At the r2SCAN shifted to the HSE06 gap level, Sc3AuO6 (space group P-1, triclinic) shows a zero-frequency electronic refractive index of 2.21, a high-frequency dielectric constant of 4.89, a 589 nm refractive index of 2.28, a long-wavelength birefringence of 0.303, an optical anisotropy Δn (589 nm) of 0.356 and an Abbe's number of 23.